Simulation summary

formula & space group & system & theory & ΔE$_{sub}$ [eV] \\
\hline
half-Heusler NiLuSb & F$\bar{4}$3m & zirconium incorporated on the lutetium sublattice, 1-in-8 replacement & PET-OMat-S (machine-learned potential) & 0.5 \\